First-principles data

PET-MAD-S 1.6 (machine-learned potential) predicts that Au3Cu3As2 (space group No. 69) (remark: doubtful: the cell and its end members may not have kept one structure) has an energy of mixing ΔE_mix (reference states: Cu3As and Au3As, both in space group Pm-3m) of 2.804 meV/atom.